DFT results

Task: estimate the DFT-HSE06 result for a Zn atom (bonded to 2 O at 2.00 to 2.15 Å and 1 Al at 2.77 Å; 1.2 Å from the defect's centre; 0.6 Å into the amorphous InGaZn4O7 from the interface) at an O vacancy (charge 0; 0.1 Å into the amorphous Al2O3 from the interface) in a stack of amorphous Al2O3 on amorphous InGaZn4O7 (remark: one small model of the interface; includes a wider rearrangement of the stack).
Answer: intrinsic-atomic-orbital (IAO) charge of Zn (ground state) 0.99 e